DFT results

formula, space group, system, method, energy relative to the unstrained cell [meV/atom], "uniaxial stress, positive in tension [GPa]"
trigonal Ge3 Si2 Sn1, P3m1, +0.8% [1-100] uniaxial strain, PET-OMAD-S (machine-learned potential), 0.424, 0.723